Simulation summary

O_N in boron nitride in Fmm2, No. 42 (under +0.75% of biaxial strain in the (010) plane, 1 in 12) was studied in rev-vdW-DF2, where its substitution energy equals 1.03 eV.

Within r2SCAN, Si_Al in vanadium aluminum carbide MAX phase in P63/mmc, No. 194 (1 in 8) is found to have a substitution energy of 0.02 eV.

Zr_Ti in titanium orthosilicate in C2, No. 5 (1 in 6) was studied in optB88-vdW (remark: doubtful: it includes the strain energy of another functional's geometry), where its substitution energy equals -0.39 eV.

C_N in MAX-phase Ti2AlN (1 in 8) was studied in MACE-MPA-0 (machine-learned potential), where its substitution energy equals 1.80 eV.

Within PBE, Y_Ca in calcium magnesium silicide in Pnma, No. 62 (1 in 8) (remark: doubtful: it includes the strain energy of another functional's geometry) is found to have a substitution energy of -0.22 eV.

Within LDA, Cl_S (site 2 of 4) in beryllium zinc sulfide (BeZn3S4) in P3m1, No. 156 (1 in 16) (remark: doubtful: it includes the strain energy of another functional's geometry) is found to have a substitution energy of 1.52 eV.

Fe_Rh (4-fold site) in magnesium rhodium arsenide (MgRh6As4) in P-6m2, No. 187 (1 in 18) was studied in PET-OMat-S (machine-learned potential), where its substitution energy equals 0.86 eV.

Ge_N (next to 5 Sc and 1 Y) in yttrium scandium nitride (YSc2N3) in Cmcm, No. 63 (1 in 12) was studied in PBEsol (remark: doubtful: it includes the strain energy of another functional's geometry), where its substitution energy equals 5.64 eV.

As_S (next to 3 W) in tungsten molybdenum sulfide (WMoS4) in P-6m2, No. 187 (1 in 16) was studied in SevenNet-l3i5 (machine-learned potential) (remark: doubtful: it includes the strain energy of another functional's geometry), where its substitution energy equals 1.51 eV.

Within r2SCAN, N substituting for O (3-fold site) in MgZnGe2O6 in R3 (1 in 24) is found to have a substitution energy of 4.93 eV.

Within PBE, Ti substituting for Sc in ScNb3Re2 in Cm (1 in 6) is found to have a substitution energy of 0.34 eV.

Bi_Se (site 2 of 6) in TaNbSSe3 in P3m1, No. 156 (1 in 18) was studied in vdW-DF-C09 (remark: doubtful: it includes the strain energy of another functional's geometry), where its substitution energy equals 1.72 eV.

Within PBE, Sn_Sb (next to 1 Ga and 3 In) in indium gallium aluminum antimonide (InGa3AlSb5) in Cm, No. 8 (1 in 15) (remark: doubtful) is found to have a substitution energy of 0.65 eV.

In_Cr in molybdenum chromium nitride (Mo3CrN4) in P-3m1, No. 164 (1 in 4) was studied in r2SCAN (remark: doubtful), where its substitution energy equals 2.08 eV.

Ga_Cd in cadmium mercury sulfide (CdHgS2) in R3m, No. 160 (1 in 7) was studied in LDA, where its substitution energy equals 0.27 eV.

P_Sn in gray tin (tin) (1 in 32) was studied in LAK (remark: doubtful: it includes the strain energy of another functional's geometry), where its substitution energy equals 0.66 eV.